Computed values

compound & symmetry & theory & atomic volume [Å^3/atom] \\
\hline
ordered In$_{0.75}$Al$_{0.25}$Sb & P3m1 & r2SCAN meta-GGA & 33.7 \\